Simulation summary

Crystal; Space group; System; Theory; Remark; Result; measured
Ag1 Al1 S2; P-4m2, no. 115; at 1.5 GPa; r2SCAN+D3(BJ)-ATM; -; "softest optical mode frequency at q = 0 (negative if unstable) 62.85 cm-1; one-third of the trace of the high-frequency dielectric tensor 5.324; long-wavelength index of refraction (isotropic average) 2.307; signed birefringence (nε − nω) 0.144"; Ag1 Al1 S2 (chalcopyrite, I-42d) at ambient pressure: refractive index 2.3
Mo1 N3 Sc1; Ama2, no. 40; +3% biaxial strain in the (100) plane; HSE06 hybrid DFT; without LO-TO splitting; ω_max(Γ) 942 cm-1; -
Hf1 Se3; P21/m, no. 11; +0.75% uniaxial strain along [010]; rVV10; -; softest optical mode frequency at q = 0 (negative if unstable) 42.36 cm-1; -
Ir1 Nb1 Sn1; F-43m, no. 216; -1.6% biaxial strain in the (001) plane; HSE06 hybrid DFT; -; calculated band gap 1.25 eV; -
Be1 Sb2 Sn1; I-42d, no. 122; -; DFT-LDA; -; volume 26.6 A^3/atom; -
MoNi2Si2; P4/mbm; -; DFT (PBEsol); without LO-TO splitting; ω_max(Γ) 442 cm-1; -
Lu1 Sb1 Te1 Y1; C2/m, no. 12; -; PET-OMAD-S (machine-learned potential); -; volume 27.9 A^3/atom; -
Ba4 Mg1 Zn1; P4/mmm, no. 123; -; SevenNet-0 (machine-learned potential); -; "arithmetic mean of the Voigt and Reuss shear moduli 6.05 GPa; Hill-averaged Young's modulus 15.73 GPa; c11 22.80 GPa; c12 5.37 GPa; c13 9.05 GPa; c33 25.90 GPa"; -
MgCdTe2; Pmc21; -; LDA+U; -; "one-third of the trace of the high-frequency dielectric tensor 6.930; long-wavelength index of refraction (isotropic average) 2.632"; -
K3RbCl4F4; Amm2; -; HSE06 hybrid DFT; -; "theoretical density 2.462 g/cm3; mean nearest-neighbour (NN) spacing 2.392 Å; lattice parameter along the a axis 5.467 Å; cell length b 5.466 Å; lattice parameter c 18.99 Å; average distance d_avg from Rb to the 5 nearest atoms 2.770 Å"; -
Al3 In1 N4; P3m1, no. 156; +2.4% biaxial strain in the (0001) plane; PET-MAD-S 1.6+D3(BJ) (machine-learned potential); -; "total energy per atom referenced to zero strain 15.29 meV atom⁻¹; direction-averaged in-plane stress σip (positive for tension) 8.512 GPa"; -
PbHg3SeTe3; R3m; -; HSE06 hybrid DFT; doubtful: the gap is so narrow that the bands may be inverted; harmonic mean of the directional hole effective masses 0.235 m₀; -